Simulation summary

Q: What does ωB97M-V//ωB97X-D3(BJ) give for the gas-phase dissociative ionization e⁻ + SeMe(OtBu) → Se(OtBu) + CH3⁺ + 2 e⁻ (remark: not checked against measurements)?
A: The thermodynamic threshold energy at 0 K is 12.23 eV.

Task: estimate the CCSD(T)//ωB97X-D3(BJ) result for the gas-phase dissociative ionization e⁻ + SiCl2(NEt2) → SiCl2 + NEt2⁺ (rearranged) + 2 e⁻ (remark: not checked against measurements).
Answer: thermodynamic threshold energy at 0 K 7.40 eV